Calculated properties

At the r2SCAN+rVV10 level, Cs2CeI2Br4 in I4/mmm, No. 139 shows an electron effective mass m$_{n}$* (density of states) of 35 m₀, an effective conduction band density of states (300 K) of 5.2e+21 cm⁻³, an energy difference between the first and second conduction bands of 0.18 eV, a hole effective mass m$_{h}$* of 1.3 m₀, a hole DOS effective mass of 3.1 m₀ and an effective density of states at the valence band edge at 300 K of 1.4e+20 cm⁻³.
According to r2SCAN+rVV10, C$_{7}$H$_{5}$NO$_{5}$Pb in P2$_{1}$/c, monoclinic has an electron effective mass m$_{n}$* (density of states) of 4.0 m₀, an effective conduction band density of states (300 K) of 2e+20 cm⁻³, an energy difference between the first and second conduction bands of 0.00 eV, a hole effective mass m$_{h}$* of 2.7 m₀, a hole DOS effective mass of 2.6 m₀ and an effective density of states at the valence band edge at 300 K of 1.1e+20 cm⁻³.
According to r2SCAN+rVV10, KNa2BiCl6 in R3 has an electron effective mass m$_{n}$* (density of states) of 1.5 m₀, an effective conduction band density of states (300 K) of 4.6e+19 cm⁻³, an energy difference between the first and second conduction bands of 0.34 eV, a hole effective mass m$_{h}$* of 12 m₀, a hole DOS effective mass of 16 m₀ and an effective density of states at the valence band edge at 300 K of 1.6e+21 cm⁻³.
According to r2SCAN+U, Li$_{3}$Mn$_{2}$Cl$_{7}$ in Cmc2$_{1}$, orthorhombic has an electron effective mass m$_{n}$* (density of states) of 5.6 m₀, an effective conduction band density of states (300 K) of 3.3e+20 cm⁻³, an energy of the next same-spin conduction band above the lowest conduction band of 0.00 eV, a hole effective mass m$_{h}$* of 8.2 m₀, a hole DOS effective mass of 5.9 m₀ and an effective density of states at the valence band edge at 300 K of 3.6e+20 cm⁻³.
At the r2SCAN meta-GGA level, La$_{4}$Ti$_{5}$O$_{2}$S$_{12}$ in Amm2, orthorhombic shows an electron effective mass m$_{n}$* (density of states) of 2.0 m₀, an effective conduction band density of states (300 K) of 7e+19 cm⁻³, an energy of the next same-spin conduction band above the lowest conduction band of 0.10 eV, a separation between E$_{c}$↑ and E$_{c}$↓ of 0.33 eV, a hole effective mass m$_{h}$* of 2.2 m₀ and a hole DOS effective mass of 1.6 m₀.
According to r2SCAN+rVV10, KLaVS$_{4}$ in P$\bar{1}$, triclinic has an electron effective mass m$_{n}$* (density of states) of 3.4 m₀, an effective conduction band density of states (300 K) of 1.6e+20 cm⁻³, an energy of the next same-spin conduction band above the lowest conduction band of 0.03 eV, a separation between E$_{c}$↑ and E$_{c}$↓ of 0.61 eV, a hole effective mass m$_{h}$* of 4.5 m₀ and a hole DOS effective mass of 3.7 m₀.
At the r2SCAN+rVV10 level, HgIn$_{2}$ZrBr$_{6}$ in R3, rhombohedral shows an electron effective mass m$_{n}$* (density of states) of 12 m₀, an effective conduction band density of states (300 K) of 1.1e+21 cm⁻³, an energy difference between the first and second conduction bands of 0.00 eV, a hole effective mass m$_{h}$* of 3.2 m₀, a hole DOS effective mass of 3.9 m₀ and an effective density of states at the valence band edge at 300 K of 2e+20 cm⁻³.
At the r2SCAN+rVV10 level, C$_{6}$H$_{14}$N$_{8}$O$_{4}$S$_{2}$ in C2/c, monoclinic shows an electron effective mass m$_{n}$* (density of states) of 12 m₀, an effective conduction band density of states (300 K) of 1e+21 cm⁻³, an energy difference between the first and second conduction bands of 0.00 eV, a hole effective mass m$_{h}$* of 5.0 m₀, a hole DOS effective mass of 8.0 m₀ and an effective density of states at the valence band edge at 300 K of 5.7e+20 cm⁻³.
According to r2SCAN meta-GGA, ordered Cs$_{0.25}$Li$_{0.75}$Cl in Cmcm, orthorhombic has an electron effective mass m$_{n}$* (density of states) of 0.51 m₀, an effective conduction band density of states (300 K) of 9.2e+18 cm⁻³, an energy difference between the first and second conduction bands of 0.11 eV, a hole effective mass m$_{h}$* of 1.8 m₀, a hole DOS effective mass of 2.4 m₀ and an effective density of states at the valence band edge at 300 K of 9.3e+19 cm⁻³.
According to r2SCAN+rVV10, CsSrIrCl6 in P312, No. 149 has an electron effective mass m$_{n}$* (density of states) of 8.6 m₀, an effective conduction band density of states (300 K) of 6.4e+20 cm⁻³, an energy difference between the first and second conduction bands of 0.02 eV, a hole effective mass m$_{h}$* of 12 m₀, a hole DOS effective mass of 19 m₀ and an effective density of states at the valence band edge at 300 K of 2.1e+21 cm⁻³.
At the r2SCAN+rVV10 level, Ga(NO2)(NO3)4 in I-4 shows an electron effective mass m$_{n}$* (density of states) of 40 m₀, an effective conduction band density of states (300 K) of 6.3e+21 cm⁻³, an energy difference between the first and second conduction bands of 0.00 eV, a hole effective mass m$_{h}$* of 19 m₀, a hole DOS effective mass of 13 m₀ and an effective density of states at the valence band edge at 300 K of 1.2e+21 cm⁻³.
At the r2SCAN meta-GGA level, Sr3USc2P6 in C2/m shows an electron effective mass m$_{n}$* (density of states) of 7.1 m₀, an effective conduction band density of states (300 K) of 4.7e+20 cm⁻³, an energy difference between the first and second conduction bands of 0.09 eV, a hole effective mass m$_{h}$* of 1.5 m₀, a hole DOS effective mass of 3.9 m₀ and an effective density of states at the valence band edge at 300 K of 2e+20 cm⁻³.